First-principles data

1. tetragonal P42/nmc Hf$_{0.5}$Zr$_{0.5}$O$_2$ co-doped with Ga on 3.12% of cation sites and F on 1.56% of anion sites, zero pressure, one Zr$_{16}$Hf$_{15}$GaO$_{63}$F SQS: r2SCAN+rVV10 effective coordination number of Ga 4.0, mean bond length of Ga 1.885 Å, effective coordination number of Hf 6.4, mean bond length of Hf 2.130 Å, effective coordination number of Zr 6.6, mean bond length of Zr 2.148 Å
2. polar Pca2₁ phase of ZrO$_2$ with 3.12 cat.% Ga and F on 1.56% of anion sites, zero pressure, one Zr$_{31}$GaO$_{63}$F SQS: r2SCAN+rVV10 effective coordination number of Ga 4.7, mean bond length of Ga 1.978 Å, effective coordination number of Zr 6.7, mean bond length of Zr 2.144 Å, effective coordination number of O 3.4, mean bond length of O 2.138 Å
3. anatase polymorph of TiO$_2$ doped substitutionally with 1 Ga (for Ti) and interstitially with 1 Li per 8 formula units, stress-free P222 structure, lowest-energy arrangement identified: r2SCAN+rVV10 (remark: not checked against measurements) effective coordination number of Ga 6, largest displacement of Ga from its ideal site 0.00 Å, largest displacement of O from its ideal site 0.06 Å, mean bond length of Li 1.888 Å, shortest bond of Li 1.887 Å, effective coordination number of Li 4
4. gallium-doped tetragonal Hf$_{0.5}$Zr$_{0.5}$O$_2$ (space group P42/nmc) with Ga on 6.25% of its cation sites and compensating vacancies on 1.56% of its O sites, epitaxial constraint: polar phase (111), biaxial strain -1%, orientation of lowest energy for this phase, 1 SQS, Hf$_{15}$Zr$_{15}$Ga$_2$O$_{63}$: r2SCAN+rVV10 (remark: the tetragonal cell is distorted, and is tetragonal only on average) effective coordination number of Ga 4.1, mean bond length of Ga 1.897 Å, effective coordination number of Hf 6.4, mean bond length of Hf 2.123 Å, effective coordination number of Zr 6.5, mean bond length of Zr 2.144 Å
5. layered hexagonal GaN alloyed with Sc (33.3% of the cation sublattice), flat layers imposed, epitaxial constraint: wurtzite-phase (0001), biaxial strain +3%, single quasirandom configuration, Ga$_{32}$Sc$_{16}$N$_{48}$: r2SCAN+rVV10 effective coordination number of Ga 3.6, mean bond length of Ga 1.954 Å, effective coordination number of Sc 4.5, mean bond length of Sc 2.102 Å, effective coordination number of N 3.8, mean bond length of N 1.999 Å
6. halite-type GaN with yttrium replacing 50% of the host cations, zero pressure, one Ga$_{24}$Y$_{24}$N$_{48}$ SQS: r2SCAN+rVV10 effective coordination number of Ga 3.8, mean bond length of Ga 2.030 Å, effective coordination number of Y 5.6, mean bond length of Y 2.371 Å, effective coordination number of N 4.0, mean bond length of N 2.159 Å
7. wurtzite-type GaN with magnesium substituted on 8.33% and hafnium on 8.33% of the cation sites, (0001) film, in-plane biaxial strain 0%, a single quasi-random Ga$_{40}$Mg$_4$Hf$_4$N$_{48}$ configuration: r2SCAN+rVV10 effective coordination number of Ga 4.0, mean bond length of Ga 1.949 Å, effective coordination number of Mg 4.0, mean bond length of Mg 2.057 Å, effective coordination number of Hf 4.0, mean bond length of Hf 2.040 Å
8. anatase TiO2 with 1 Ga for Ti and 1 V for Ti in 8 formula units, lowest arrangement found, stress-free, space group P-42m: r2SCAN+rVV10 (remark: not checked against measurements) effective coordination number of Ga 6, largest displacement of Ga from its ideal site 0.00 Å, mean bond length of V 1.867 Å, shortest bond of V 1.843 Å, effective coordination number of V 5.9, largest displacement of V from its ideal site 0.00 Å